Simulation summary

| crystal | symmetry | method | magnetic moment per atom [μB/atom] |
|---|---|---|---|
| BeB₂O₄ | I4cm, #108 | r²SCAN | 0.00 |